Compound & Case & Method & Remark & Result \\
\hline
amorphous In-Ga-Zn oxide (In:Ga:Zn = 1:3:2) & O atom (bonded to 3 Ga; 3.72 Å from the defect) at an O vacancy (charge 0; the missing O was bonded to 1 In and 2 Ga; nearest metals Ga at 1.5 Å, Ga at 1.6 Å, In at 2.7 Å, Zn at 3.3 Å and In at 3.5 Å) & LAK on r2SCAN geometries & such values missed their lab check; a learned potential made the glass & C_Q (e²qQ/h) of ¹⁷O 4.79 MHz \\
amorphous InGaZnO4 (cooled at 3 K/ps) & O atom (bonded to 1 Ga and 2 Zn; 3.01 Å from the defect) at interstitial H (charge +1; as a hydroxyl; nearest metals Zn at 2.3 Å, Ga at 2.4 Å, In at 2.5 Å, In at 2.8 Å and Zn at 3.0 Å) & r2SCAN & such values missed their lab check; a learned potential made the glass; includes a lasting rearrangement of the glass & C_Q (e²qQ/h) of ¹⁷O 4.89 MHz; asymmetry parameter η of the electric field gradient tensor 0.13 \\
non-crystalline In–Ga–Zn oxide with [In]:[Ga]:[Zn] = 2:1:2 & O atom (bonded to 1 In, 1 Ga and 1 Zn; 2.89 Å from the defect) at an O vacancy (charge 0; the missing O was bonded to 1 In, 1 Ga and 1 Zn; nearest metals Zn at 1.7 Å, In at 1.8 Å, Ga at 2.4 Å, Zn at 2.9 Å and In at 3.2 Å) & LAK on r2SCAN geometries & such values missed their lab check; a learned potential made the glass & C_Q (e²qQ/h) of ¹⁷O 4.40 MHz \\
amorphous In-Ga-Zn oxide (In:Ga:Zn = 5:1:6) & O atom (bonded to 1 In and 3 Zn at 1.93 to 2.21 Å), defect-free, quenched sample 4 & r2SCAN & such values missed their lab check; a learned potential made the glass & C_Q (e²qQ/h) of ¹⁷O 3.38 MHz; asymmetry parameter η of the electric field gradient tensor 0.28 \\
amorphous In-Zn oxide (In:Zn = 1:3) & O atom (bonded to 5 Zn at 1.91 to 2.47 Å), defect-free, quenched sample 3 & LAK on r2SCAN geometries & such values missed their lab check; a learned potential made the glass & C_Q (e²qQ/h) of ¹⁷O -3.88 MHz \\
non-crystalline In–Ga–Zn oxide with [In]:[Ga]:[Zn] = 10:1:1 & O atom (bonded to 2 In and 1 Ga at 1.83 to 2.14 Å), no defects, quench #4 & r2SCAN & such values missed their lab check; a learned potential made the glass & C_Q (e²qQ/h) of ¹⁷O 5.30 MHz; asymmetry parameter η of the electric field gradient tensor 0.72 \\
non-crystalline In–Ga–Zn oxide with [In]:[Ga]:[Zn] = 2:3:1 & O atom (bonded to 1 In, 2 Ga and 1 Zn at 1.86 to 2.25 Å), no defects, quench #1 & r2SCAN with semicore states & such values missed their lab check; a learned potential made the glass & C_Q (e²qQ/h) of ¹⁷O -1.96 MHz \\
amorphous In-Zn-O with In:Zn = 1:2 & O atom (bonded to 1 In and 3 Zn; 3.96 Å from the defect) at interstitial H (charge +1; as a hydroxyl; nearest metals Zn at 2.3 Å, Zn at 2.4 Å, In at 2.4 Å, Zn at 2.4 Å and In at 2.8 Å) & HSE06 on r2SCAN geometries & such values missed their lab check; a learned potential made the glass & C_Q (e²qQ/h) of ¹⁷O -2.54 MHz \\
non-crystalline In–Ga–Zn oxide with [In]:[Ga]:[Zn] = 4:2:3 & O atom (bonded to 1 In and 3 Zn; 3.19 Å from the defect) at an O vacancy holding two H (charge +2; as one H on metal and a hydroxyl; the missing O was bonded to 2 In and 2 Ga; nearest metals Ga at 1.8 Å, Ga at 2.2 Å, In at 2.4 Å, In at 2.5 Å and Zn at 3.5 Å) & LAK on r2SCAN geometries & such values missed their lab check; a learned potential made the glass & C_Q (e²qQ/h) of ¹⁷O -2.09 MHz \\
amorphous In-Ga oxide (In:Ga = 3:1) & O atom (bonded to 4 In; 3.49 Å from the defect) at an O vacancy (charge 0; the missing O was bonded to 4 In; nearest metals In at 1.8 Å, In at 2.2 Å, In at 2.3 Å, In at 2.4 Å and Ga at 3.6 Å) & LAK on r2SCAN geometries & such values missed their lab check; a learned potential made the glass; the sign means little, as η is near 1 & C_Q (e²qQ/h) of ¹⁷O 2.38 MHz \\
non-crystalline In–Ga–Zn oxide with [In]:[Ga]:[Zn] = 1:2:1 & O atom (bonded to 1 In, 1 Ga and 1 Zn; 3.81 Å from the defect) at an O vacancy holding one H (charge +1; as H on metal; the missing O was bonded to 1 In and 2 Ga; nearest metals Ga at 1.8 Å, In at 1.9 Å, Ga at 2.2 Å, Ga at 3.6 Å and Ga at 3.7 Å) & LAK on r2SCAN geometries & such values missed their lab check; a learned potential made the glass; includes a lasting rearrangement of the glass & C_Q (e²qQ/h) of ¹⁷O 5.16 MHz \\
amorphous In-Ga oxide (In:Ga = 1:1) & O atom (bonded to 2 In and 1 Ga; 3.46 Å from the defect) at an O vacancy holding one H (charge -1; as H on metal; the missing O was bonded to 3 In and 1 Ga; nearest metals Ga at 1.7 Å, In at 1.8 Å, In at 2.5 Å, Ga at 3.6 Å and Ga at 3.7 Å) & LAK on r2SCAN geometries & such values missed their lab check; a learned potential made the glass; metals trap two of the electrons, and in HSE06 such forms are almost never as stable as charge +1 & C_Q (e²qQ/h) of ¹⁷O 4.98 MHz \\
non-crystalline In–Ga–Zn oxide with [In]:[Ga]:[Zn] = 4:1:1 & O atom (bonded to 2 In and 1 Ga; to 3 In and 1 Ga without the defect; 2.18 Å from the defect) at an O vacancy holding one H (charge +1; as H on metal; the missing O was bonded to 2 In, 1 Ga and 1 Zn; nearest metals In at 2.1 Å, Ga at 2.1 Å, In at 2.2 Å, Zn at 2.4 Å and Zn at 3.4 Å) & HSE06 on r2SCAN geometries & such values missed their lab check; a learned potential made the glass & C_Q (e²qQ/h) of ¹⁷O 4.80 MHz \\
non-crystalline In–Ga–Zn oxide with [In]:[Ga]:[Zn] = 1:1:2 & O atom (bonded to 1 Ga and 3 Zn; 3.87 Å from the defect) at interstitial H (charge +1; as a hydroxyl; nearest metals Ga at 2.4 Å, Zn at 2.5 Å, Zn at 2.6 Å, Zn at 2.8 Å and Ga at 2.9 Å) & HSE06 on r2SCAN geometries & such values missed their lab check; a learned potential made the glass & C_Q (e²qQ/h) of ¹⁷O -3.24 MHz \\
amorphous In-Zn-O with In:Zn = 5:1 & O atom (bonded to 3 In; to 4 In without the defect; 3.75 Å from the defect) at an O vacancy (charge +2; the missing O was bonded to 3 In and 1 Zn; nearest metals Zn at 2.5 Å, In at 2.6 Å, In at 2.7 Å, In at 2.7 Å and In at 3.0 Å) & HSE06 on r2SCAN geometries & such values missed their lab check; a learned potential made the glass & C_Q (e²qQ/h) of ¹⁷O 4.53 MHz \\
non-crystalline In–Ga–Zn oxide with [In]:[Ga]:[Zn] = 3:1:2 & O atom (bonded to 4 In; 3.61 Å from the defect) at interstitial H (charge -1; as a hydroxyl; nearest metals In at 2.4 Å, In at 2.5 Å, Ga at 2.6 Å, Zn at 2.7 Å and Zn at 2.8 Å) & r2SCAN & such values missed their lab check; a learned potential made the glass; metals trap two of the electrons, and in HSE06 such forms are almost never as stable as charge +1 & C_Q (e²qQ/h) of ¹⁷O -0.90 MHz; asymmetry parameter η of the electric field gradient tensor 0.33 \\
amorphous In-Ga-Zn oxide (In:Ga:Zn = 5:1:3) & O atom (bonded to 4 In; 2.54 Å from the defect) at an O vacancy holding two H (charge +2; as one H on metal and a hydroxyl; the missing O was bonded to 3 In and 1 Zn; nearest metals In at 2.0 Å, In at 2.5 Å, In at 2.6 Å, Zn at 2.6 Å and In at 3.6 Å) & r2SCAN & such values missed their lab check; a learned potential made the glass & C_Q (e²qQ/h) of ¹⁷O 3.29 MHz; asymmetry parameter η of the electric field gradient tensor 0.59 \\
amorphous In-Zn-O with In:Zn = 2:1 & O atom (bonded to 4 In; 4.00 Å from the defect) at an O vacancy holding two H (charge 0; as two H on metals; the missing O was bonded to 4 In; nearest metals In at 2.1 Å, In at 2.2 Å, In at 2.7 Å, In at 3.0 Å and In at 3.5 Å) & r2SCAN & such values missed their lab check; a learned potential made the glass; the structure isn't a minimum in HSE06 & C_Q (e²qQ/h) of ¹⁷O 1.90 MHz; asymmetry parameter η of the electric field gradient tensor 0.75 \\
amorphous Ga-Zn-O with Ga:Zn = 1:1 & O atom (bonded to 1 Ga and 2 Zn; 3.72 Å from the defect) at interstitial H (charge -1; as a hydroxyl; nearest metals Ga at 2.4 Å, Zn at 2.4 Å, Zn at 2.7 Å, Zn at 3.1 Å and Zn at 3.2 Å) & HSE06 on r2SCAN geometries & such values missed their lab check; a learned potential made the glass; metals trap two of the electrons, and in HSE06 such forms are almost never as stable as charge +1; includes a lasting rearrangement of the glass & C_Q (e²qQ/h) of ¹⁷O 5.14 MHz \\
non-crystalline In–Ga–Zn oxide with [In]:[Ga]:[Zn] = 2:1:1 & O atom (bonded to 2 In, 1 Ga and 1 Zn; 2.53 Å from the defect) at an O vacancy (charge +2; the missing O was bonded to 2 In and 2 Zn; nearest metals Zn at 1.8 Å, Zn at 2.1 Å, In at 2.3 Å, In at 2.7 Å and Ga at 3.3 Å) & r2SCAN & such values missed their lab check; a learned potential made the glass; includes a lasting rearrangement of the glass & C_Q (e²qQ/h) of ¹⁷O -1.71 MHz; asymmetry parameter η of the electric field gradient tensor 0.68 \\
non-crystalline In–Ga–Zn oxide with [In]:[Ga]:[Zn] = 1:3:6 & O atom (bonded to 1 In, 1 Ga and 2 Zn; 3.90 Å from the defect) at interstitial H (charge -1; as a hydroxyl; nearest metals Zn at 2.4 Å, Ga at 2.4 Å, Zn at 2.6 Å, Ga at 2.9 Å and Zn at 3.2 Å) & HSE06 on r2SCAN geometries & such values missed their lab check; a learned potential made the glass; it may ionize in a larger cell; metals trap two of the electrons, and in HSE06 such forms are almost never as stable as charge +1 & C_Q (e²qQ/h) of ¹⁷O -2.51 MHz \\
amorphous In-Ga-O with In:Ga = 1:2 & O atom (bonded to 1 In and 3 Ga; 2.56 Å from the defect) at an O vacancy holding one H (charge +1; as H on metal; the missing O was bonded to 2 In and 2 Ga; nearest metals Ga at 1.8 Å, Ga at 2.2 Å, In at 2.3 Å, In at 2.7 Å and Ga at 3.5 Å) & HSE06 on r2SCAN geometries & such values missed their lab check; a learned potential made the glass; includes a lasting rearrangement of the glass & C_Q (e²qQ/h) of ¹⁷O -2.80 MHz \\